Calculated properties

r²SCAN+rVV10 gives arsenic-substituted GaN in the wurtzite structure at an anion-site concentration of 2.08% (no external stress, supercell composition Ga48N47As) (remark: not checked against measurements) a lattice constant a of 3.193 Å and a lattice constant c of 5.203 Å.
LDA gives Li and Ta co-doped wurtzite GaN (12.5% and 12.5% of cation sites, respectively) (unstressed, disorder represented by a single Ga36Li6Ta6N48 quasirandom cell) (remark: not checked against measurements) a lattice constant a of 3.222 Å and a lattice constant c of 5.042 Å.
PBEsol predicts that wurtzite GaN with In on 50% of the cation sites (stress-free, one quasi-random Ga24In24N48 cell) (remark: not checked against measurements) has a lattice constant a of 3.359 Å and a lattice constant c of 5.443 Å.
PBEsol predicts that cubic zinc-blende AlN with Hf substituted on 18.8% of the cation sites and 6.25% of the cation sites left vacant for charge compensation (unstressed, disorder represented by a single Al36Hf9N48 quasirandom cell) (remark: not checked against measurements) has a lattice constant a of 4.463 Å.
LDA predicts that polar o-HfO2 with 6.25% of the cations replaced by Ce ((111) film, ε_xx = ε_yy = -1%, single SQS cell (Hf30Ce2O64)) (remark: not checked against measurements) has a lattice constant a of 5.173 Å, a lattice constant b of 4.992 Å and a lattice constant c of 5.016 Å.
r²SCAN+rVV10 gives AlN in the flat-layer P6_3/mmc-type hexagonal structure (planarity imposed), 50% of cation sites occupied by Sc (on a wurtzite-phase (0001) template at -3% epitaxial strain, single quasirandom Al24Sc24N48 supercell) (remark: not checked against measurements) a lattice constant a of 3.283 Å and a lattice constant c of 4.571 Å.
PBEsol predicts that wurtzite AlN with B on 4.17% of the cation sites and Lu on 4.17% of the cation sites (stress-free, one quasi-random Al44B2Lu2N48 cell) (remark: not checked against measurements) has a lattice constant a of 3.115 Å and a lattice constant c of 4.976 Å.
RPBE predicts that AlB2-type LuB2 (P6/mmm) has a lattice constant a of 3.257 Å and a lattice constant c of 3.727 Å. Measurements on it find a = 3.246, c = 3.704 Å (hexagonal).